First-principles data

With r²SCAN, we obtain for cubic MnCoRuSb (F-43m) a first-neighbor distance r(Co–Sb) of 2.65 Å, a first-neighbor distance r(Mn–Co) of 2.65 Å and a first-neighbor distance r(Mn–Ru) of 2.65 Å.
With r²SCAN, we obtain for monoclinic Sr5Si2N6 (C2/m) a first-neighbor distance r(Si–N) of 1.75 Å and a first-neighbor distance r(Sr–N) of 2.51 Å.
With r²SCAN, we obtain for orthorhombic Zr3PdPt2ZnGa2 (Amm2) a first-neighbor distance r(Pd–Ga) of 2.57 Å, a first-neighbor distance r(Pd–Zn) of 2.62 Å, a first-neighbor distance r(Pt–Ga) of 2.68 Å and a first-neighbor distance r(Zr–Pt) of 2.80 Å.
With r²SCAN, we obtain for KNa2TlF6 (R3) a first-neighbor distance r(Tl–F) of 2.17 Å, a first-neighbor distance r(Na–F) of 2.22 Å and a first-neighbor distance r(K–F) of 2.55 Å.
Calculations on tetragonal Ca2Ni3RhGe4 (P-4m2) with r²SCAN yield a first-neighbor distance r(Ni–Ge) of 2.37 Å, a first-neighbor distance r(Rh–Ge) of 2.44 Å and a first-neighbor distance r(Ca–Ni) of 3.08 Å.
With r²SCAN, we obtain for monoclinic Ir2Zn (C2/m) a first-neighbor distance r(Ir–Zn) of 2.60 Å and an Ir–Ir nearest-neighbor distance of 2.65 Å.
Calculations on La2CuAu4Al3 (P-4m2) with r²SCAN yield a first-neighbor distance r(Au–Al) of 2.52 Å, a first-neighbor distance r(Cu–Au) of 2.59 Å and a first-neighbor distance r(La–Cu) of 3.34 Å.
Calculations on monoclinic CrPaO5 (C2) with r²SCAN yield a first-neighbor distance r(Cr–O) of 1.73 Å and a first-neighbor distance r(Pa–O) of 2.14 Å.
Calculations on tetragonal V2RuRh9 (P4/mmm) with r²SCAN yield a Rh–Rh nearest-neighbor distance of 2.66 Å, a first-neighbor distance r(V–Rh) of 2.66 Å and a first-neighbor distance r(Ru–Rh) of 2.67 Å.
With r²SCAN, we obtain for hexagonal CuIn (P6/mmm) a Cu–Cu nearest-neighbor distance of 2.66 Å and a first-neighbor distance r(Cu–In) of 2.66 Å.
With r²SCAN+rVV10, we obtain for cubic Cs2KLuI6 (Fm-3m) a first-neighbor distance r(Lu–I) of 2.94 Å, a first-neighbor distance r(K–I) of 3.26 Å and a first-neighbor distance r(Cs–I) of 4.39 Å.
Calculations on monoclinic Ba3IrZn (P2_1/m) with r²SCAN+rVV10 yield a first-neighbor distance r(Ir–Zn) of 2.50 Å and a first-neighbor distance r(Ba–Ir) of 3.03 Å.